Calculated properties

formula; functional; calculated smallest direct gap [eV]
3R-MoSSe; GW (G₀W₀@PBE); 2.150